{"formula": "In0.5Ga0.5As(110) (clean surface)", "case": "surface Ga atom (bonded to 3 As, and to O of the adsorbate; 2.6 Å below the adsorbate-free surface's top heavy atom) beside intact adsorbed O2, coverage 0.69 per nm²", "xc": "r2SCAN ΔSCF on r2SCAN+rVV10 geometries", "remark": "its lab check passed, but had no case like this; the alloy is an ordered stand-in; a bond of the surface opens", "ΔEB(Ga 2p3/2) relative to the substrate line [eV]": 0.12, "initial-state term of ΔEB(Ga 2p3/2) relative to the substrate line [eV]": -0.13, "relaxation contribution to the Ga 2p3/2 chemical shift with respect to the substrate peak [eV]": 0.25}
{"formula": "bare β-Ga2O3(010)", "case": "surface Ga atom (bonded to 3 O, and to C of the adsorbate; 0.1 Å above the adsorbate-free surface's top heavy atom) beside reacted GaEt3 (split into C4H10Ga (on O) and C2H5 (on Ga)), coverage 0.73 per nm²", "xc": "HSE06 ΔSCF on r2SCAN+rVV10 geometries", "remark": "its lab check passed, but had no case like this; the surface is metastable, as it has a lower form; other products may be lower", "ΔEB(Ga 2p3/2) relative to the substrate line [eV]": -0.53}
{"formula": "gaseous gallium monochloride (GaCl)", "case": "Ga atom (bonded to Cl), isolated molecule", "xc": "all-electron r2SCAN ΔSCF on r2SCAN+rVV10 geometries", "remark": "its lab check passed, but lacked some of these elements", "Ga 2p3/2 binding energy shift relative to Ga bonded to 3 C in gas-phase trimethylgallium [eV]": 2.15}
{"formula": "GaN(10-10) (clean surface)", "case": "surface Ga atom (bonded to 3 N, and to F of the adsorbate; 0.1 Å above the adsorbate-free surface's top heavy atom; one of 2 alike) beside reacted SF6 (split into F3S (on N), F (on N) and 2 × F (on Ga)), coverage 1.01 per nm²", "xc": "PBEsol ΔSCF on r2SCAN+rVV10 geometries", "remark": "its lab check passed, but had no case like this; other products may be lower", "ΔEB(Ga 2p3/2) relative to the substrate line [eV]": 0.39}